DFT results

1. ScGaN2 (R-3m), at the lattice parameters of ScInN2: PW91 harmonic average of the effective mass of holes over crystal directions 0.595 m_0
2. InScN2 (R3m): GGA-PBEsol (remark: doubtful) harmonic average of the effective mass of holes over crystal directions 0.937 m_0